Computed values

Crystal & System & Theory & Total net spin on hafnium atoms [electrons] & Total net spin on oxygen atoms [electrons] & Total net spin on tungsten atoms [electrons] & Total net spin on yttrium atoms [electrons] \\
\hline
m-HfO$_2$ & complex formed by tungsten on the hafnium site and yttrium on the hafnium site, q = -1, S = 1, approximate C1 symmetry & DD-PBE0 on HSE06 geometries & 0.07 & 0.44 & 1.49 & 0.00 \\